Cu₃SF (R32, no. 155) by r2SCAN+rVV10 => net moment 0.00 μB/atom
Y₃BiO₆ (Ibca, no. 73) by r2SCAN+rVV10 => net moment 0.00 μB/atom
Zr₃O₇ (P1̄, no. 2) by r2SCAN+rVV10 => net moment 0.03 μB/atom
LiBeP (P6₃/mmc, no. 194) by r2SCAN meta-GGA => net moment 0.00 μB/atom
MoN (P4̄3m, no. 215) by r2SCAN meta-GGA => net moment 0.00 μB/atom
Hg₃Cd₂Te₅ (P3₂21, no. 154) by r2SCAN+rVV10 => net moment 0.00 μB/atom
HgCdZn₂Te₄ (I4̄2m, no. 121) by r2SCAN+rVV10 => net moment 0.00 μB/atom
Cu₄VSe₄ (P4̄3m, no. 215) by r2SCAN meta-GGA => net moment 0.00 μB/atom